Simulation summary

r2SCAN+rVV10 predicts that Zn5Te3Se2 in C2 has a density of 5.60 g/cm³, an energy above competing phases of 14 meV/atom and a cohesive energy of 2.77 eV/atom.
DFT (r2SCAN) gives orthorhombic strontium diazenide (SrN$_{2}$) in Immm, #71 a density of 3.83 g/cm³ and a cohesive energy of 4.36 eV/atom.